Simulation summary

[DFT (r2SCAN)] Ti₁₀Ge₃Sb₃ (space group P6̄2m, No. 189): volume magnetization μ_0M = 0.074 T, spin polarization at E_F = 12 %
[r²SCAN+U] Ba₂MgMo₄(P₂O₇)₄ (space group P1, No. 1): volume magnetization μ_0M = 0.12 T
[r²SCAN+U+rVV10] NiMnI4 (space group R-3m): volume magnetization μ_0M = 0.18 T
[DFT (r2SCAN)] Sc-Mn-Ga compound Sc₄MnGa₃ (space group R3̄m, No. 166): volume magnetization μ_0M = 0.22 T, spin polarization at E_F = -30 %
[r²SCAN+U] rubidium thallium cerium chloride (Rb₂TlCeCl₆) (space group P2₁/c, No. 14): volume magnetization μ_0M = 0.033 T
[DFT (r2SCAN)] SrScIrO6 (space group P312): volume magnetization μ_0M = 0.18 T, spin polarization at E_F = 100 %
[r²SCAN+rVV10] RbPuSiSe4 (space group P-1): volume magnetization μ_0M = 0.29 T
[r²SCAN+rVV10] CuAl2Cl8 (space group P21/c): volume magnetization μ_0M = 0.042 T
[DFT (r2SCAN)] V-Cr-Mn compound VCr₄Mn₅ (space group P4/mmm, No. 123): volume magnetization μ_0M = 0.27 T, spin polarization at E_F = 21 %
[r²SCAN+rVV10] C₁₄H₂₀CoN₁₈S₂ (space group P1̄, No. 2): volume magnetization μ_0M = 0.062 T
[DFT (r2SCAN)] Ba-Au compound Ba₅Au₂ (space group C2/c, No. 15): volume magnetization μ_0M = 0.019 T, spin polarization at E_F = 5 %
[r²SCAN+rVV10] TaMoSe₂S₂ (space group P6̄m2, No. 187): volume magnetization μ_0M = 0.055 T, spin polarization at E_F = -45 %
[r²SCAN+U] barium europium vanadium oxide (BaEu₂VO₅) (space group Immm, No. 71): volume magnetization μ_0M = 1.34 T, spin polarization at E_F = 100 %
[r²SCAN+rVV10] cesium europium iodide (Cs₂EuI₄) (space group I4/mmm, No. 139): volume magnetization μ_0M = 0.22 T
[r²SCAN+rVV10] rubidium lanthanum neptunium telluride (Rb₃La₂NpTe₆) (space group C2/m, No. 12): volume magnetization μ_0M = 0.097 T
[r²SCAN+rVV10] copper tantalum selenide (Cu₂TaSe₄) (space group P4̄2m, No. 111): volume magnetization μ_0M = 0.047 T, spin polarization at E_F = -25 %
[DFT (r2SCAN)] NaZn₃(CO₃)₄ (space group R32, No. 155): volume magnetization μ_0M = 0.057 T, spin polarization at E_F = -96 %
[r²SCAN+U] magnesium cobalt oxide (MgCoO₃) (space group Pnma, No. 62): volume magnetization μ_0M = 0.27 T
[r²SCAN+U] cesium silver plutonium oxide (Cs₂AgPu₃O₁₂) (space group R3̄m, No. 166): volume magnetization μ_0M = 0.036 T
[DFT (r2SCAN)] manganese nickel silicide (Mn₂NiSi) (space group F4̄3m, No. 216): volume magnetization μ_0M = 0.18 T, spin polarization at E_F = -14 %
[r²SCAN+U] EuAmZrTiO6 (space group F-43m): volume magnetization μ_0M = 1.25 T, spin polarization at E_F = 100 %
[r²SCAN+U] rubidium thallium neptunium chloride (Rb₂TlNpCl₆) (space group P2₁/c, No. 14): volume magnetization μ_0M = 0.13 T
[r²SCAN+U] CeMnO4 (space group I-4m2): volume magnetization μ_0M = 0.41 T, spin polarization at E_F = 35 %
[DFT (r2SCAN)] Co5Ni4Rh (space group P1): volume magnetization μ_0M = 1.39 T, spin polarization at E_F = -70 %
[DFT (r2SCAN)] CdPtRh2O6 (space group Cmmm): volume magnetization μ_0M = 0.15 T, spin polarization at E_F = -62 %
[DFT (r2SCAN)] iron nickel arsenide (Fe₂Ni₈As) (space group C2/m, No. 12): volume magnetization μ_0M = 1.03 T, spin polarization at E_F = -49 %
[r²SCAN+rVV10] Rb2CuCl4 (space group Cmce): volume magnetization μ_0M = 0.060 T
[DFT (r2SCAN)] CuZn(SeO3)2 (space group P21/c): volume magnetization μ_0M = 0.10 T
[DFT (r2SCAN)] Gd3CuSiS7 (space group P63): volume magnetization μ_0M = 0.33 T
[DFT (r2SCAN)] Fe-Pt-Ga compound Fe₅Pt₆Ga (space group Immm, No. 71): volume magnetization μ_0M = 1.26 T, spin polarization at E_F = -52 %
[DFT (r2SCAN)] silver platinum fluoride (AgPtF₆) (space group P1̄, No. 2): volume magnetization μ_0M = 0.11 T
[DFT (r2SCAN)] iron cobalt germanide (FeCo₆Ge₃) (space group P2₁/m, No. 11): volume magnetization μ_0M = 1.16 T, spin polarization at E_F = -12 %